Computed values

DFT (PBE) run on SnSe2, sheet finished: IP = 5.91 eV
RPBE run on PbSO3 (P21/m), (010) surface, 5.3 Å film finished: electron affinity χ = 2.53 eV
DFT (PBEsol) run on β-gallium(III) oxide (C2/m), (001) facet, 22.6 Å film finished: surface formation energy = 1.24 J/m²
DFT (PBE) run on cubic rhenium trioxide (Pm3̄m), neutral rhenium vacancy defect (VRe), 32-atom cell (remark: doubtful) finished: density of states N(E) averaged over approximately E_F ± 0.4 eV = 0.284 states/eV per atom